Calculated properties

Nb₄Ta₂Si₅ (space group Ibam, no. 72) by DFT-r2SCAN -> average QTAIM atomic volume of Ta 14.2 Å^3, average QTAIM atomic volume of Nb 14.8 Å^3, average QTAIM atomic volume of Si 16.9 Å^3
TiZn4 (space group Imma) by DFT-r2SCAN -> average QTAIM atomic volume of Ti 11.3 Å^3, average QTAIM atomic volume of Zn 15.4 Å^3